1. Y3Pt4Ge6 (space group P21/m): DFT (r2SCAN) magnetic moment 0.0 μB/atom
2. CuIn₃P₂S₂ (space group Fmm2): DFT (r2SCAN) magnetic moment 0.0 μB/atom
3. Hf₂ZrSb (space group P4₂/mmc): DFT (r2SCAN) magnetic moment 0.0 μB/atom
4. Mg₂VF₆ (space group P4₂/mnm): r2SCAN+U (remark: the magnetic order is undecided) magnetic moment 0.3 μB/atom
5. Li3LuI6 (space group C2): DFT (r2SCAN) magnetic moment 0.0 μB/atom
6. SrSn₂O₅ (space group Pbam): DFT (r2SCAN) magnetic moment 0.0 μB/atom
7. Hg₂SnSiP₄ (space group I4̄): r2SCANh magnetic moment 0.0 μB/atom
8. Ta₃C (space group R3̄m): DFT (r2SCAN) magnetic moment 0.0 μB/atom
9. Ba₂VBr₆ (space group P2₁/c): r2SCAN+rVV10 (remark: the magnetic order is undecided) magnetic moment 0.0 μB/atom
10. cadmium metagermanate (CdGeO₃) (space group C2/c): hybrid DFT (HSE06) magnetic moment 0.0 μB/atom
11. lithium potassium sulfate (KLiSO₄) (space group Pna2₁): DFT (r2SCAN) magnetic moment 0.0 μB/atom
12. Ag₂InGaO₄ (space group P2/m): DFT (r2SCAN) magnetic moment 0.0 μB/atom
13. Zr₂Cd₃ (space group I4/mmm): DFT (r2SCAN) magnetic moment 0.0 μB/atom
14. PaVO₅ (space group C2/c): r2SCAN+U magnetic moment 0.0 μB/atom
15. Au2InGaO4 (space group P-3m1): DFT (r2SCAN) magnetic moment 0.0 μB/atom
16. V₆Cr₅Ru (space group Immm): DFT (r2SCAN) magnetic moment 0.2 μB/atom